According to r2SCAN+rVV10, orthorhombic K2Se2Zn [Ibam] has a Wulff shape elongation of 1.32, a particle flatness (Wulff model) of 1.23, a Wulff area fraction of the main facet family of 32 %, an area-weighted mean surface energy from the Wulff construction of 0.36 J m-2, a formation energy ΔE_f for a 5 nm crystallite of -1.140 eV atom⁻¹ and a Wadell sphericity of the Wulff polyhedron of 0.90.